Calculated properties

Q: What does DFT-PBEsol give for Ga2PSb in P-4m2 (P-4m2 order with 17% unlike pairs)?
A: The energy measured from that of the P$\bar{4}$m2 ordering with an unlike-pair fraction of 33% is -3.987 meV per atom.